DFT results

- orthorhombic PdSn, (100)-oriented surface, film thickness 12.2 Å: PBEsol (remark: doubtful) electronic density of states near the Fermi level (within about 0.2 eV) 0.381 states/eV per atom